Calculated properties

| compound | symmetry | system | functional | 3D percolation barrier for interstitial H migration [eV] |
|---|---|---|---|---|
| TiSr2SiO6 | Fm-3m | ion: H, by: interstitial, directions: 3 | r2SCAN (on a learned potential's structures, which DFT didn't relax again where its forces were small, with any size correction from that potential's own relaxations) | 0.41 |
| Mg2ScSm | Fm-3m | ion: H, by: interstitial, directions: 3 | r2SCAN (on a learned potential's structures, which DFT didn't relax again where its forces were small, with any size correction from that potential's own relaxations) | 0.18 |